Simulation summary

| Formula | Symmetry | Case | Method | Remark | Result |
|---|---|---|---|---|---|
| ZrCo6Ge3Si3 | P-6m2, hexagonal | at 3 GPa | MS2 | - | mean density of states in a window of roughly ±0.4 eV centred on EF 0.466 states/eV per atom |
| BaSrBi | I4/mmm, tetragonal | +1% biaxial strain in the (001) plane | DFT (PBEsol) | - | relative change in the (001) interplanar spacing -0.489 % |
| Bi4Te2Se | R-3m, rhombohedral | +0.8% uniaxial strain along [1-100] | PET-OMAD-S+D3(BJ) (machine-learned potential) | - | E_strained − E_unstrained 0.078 meV atom⁻¹; σ_uniaxial (tensile > 0) 0.058 GPa |
| Sc6GaN7 | C2/m, monoclinic | - | SevenNet-0 (machine-learned potential) | - | enthalpy of formation -1.69 eV/atom |
| BaMgTe2O7 | Ama2, orthorhombic | - | r2SCAN meta-GGA | - | electron band mass 1.02 m_0 |
| Y3Sc2AlN6 | Cm, monoclinic | - | DFT (PBE) | doubtful: it includes the strain energy of another functional's geometry | enthalpy of formation -1.79 eV/atom |
| W2SSe3 | P-6m2, hexagonal | P-6m2 order with 20% unlike pairs | GFN1-xTB (tight binding) | - | atomic volume 18.3 Å³/atom |
| NaKNbSe2 | P3m1, trigonal | - | DFT (PBE) | - | D_calc 3.859 g/cc; avg. NN distance rNN 2.830 angstrom; lattice parameter along the a axis 3.730 angstrom; cell parameter along the c axis 11.18 angstrom; average distance from the K site to its 3 nearest neighbors 3.173 angstrom |